bare Mo(110) surface, reaction Ru(EtCp)2 → C14H17Ru* + H* (by C-H scission; Ru(EtCp)2 = bis(ethylcyclopentadienyl)ruthenium) at a full inhibitor layer of bis(dimethylamino)dimethylsilane (bound by SiMe2(NMe2)2 → SiC6H17N2* + ½ H2; 2.0 per nm²), less one molecule per cell,, 1.54 nm² cell / r2SCAN+rVV10 (remark: not checked against measurements; the inhibitors move aside, over an unknown barrier) / ΔE_rxn (separated reactants → adsorbed products) -2.30 eV
reaction (Cp)* → cyclo[CCHCHCHCH]* + H* on Si-terminated C49-TiSi2(021) (axes a < c < b) / rev-vdW-DF2 (remark: not checked against measurements) / surface reaction energy ΔE, each adsorbate in its own cell -0.24 eV
hydroxylated (0001) surface of α-quartz SiO2 with 9.7 geminal Si-OH groups per nm², etch step (*O)SiF3 + HCl(g) + H2O(g) → *OH + H2O(g) + SiClF3(g) (HCl breaking the last Si-O back bond, with H2O as the proton's relay; once the site has reacted with 1 HF), 1.44 nm² cell / HSE06-D3(BJ)//r2SCAN+rVV10 with a CCSD(T) cluster correction (remark: not checked against measurements) / ΔE (separated reactants → separated products) 0.78 eV / energy of the adsorbed products relative to the separated reactants -0.47 eV
H/Si(110) surface, H-covered everywhere but the reaction site, reaction SiH3* + H* → SiH2* + H2(g) (elimination from an adsorbed fragment; the group's H leaves with the other site's H) at two bonded surface atoms (Ge-SiH3 and Ge-H), 1.25 nm² cell / RPBE//r2SCAN+rVV10 (remark: not checked against measurements) / reaction energy to infinitely separated products (best site among those sampled) 1.30 eV